crystal, symmetry, case, theory, result
Zr7TaC4N4, Pm, "neutral N-site vacancy (V_N) (site 3 of 4), 32-atom cell", HSE06 hybrid DFT, density of states within about 0.4 eV of the Fermi energy 0.251 states/eV per atom
ZrTi2VN4, F222, "neutral Ti-site vacancy (v_Ti) (site 2 of 2), 32-atom cell, from the pure elements", PET-OMat-S (machine-learned potential), formation energy E_f 2.65 eV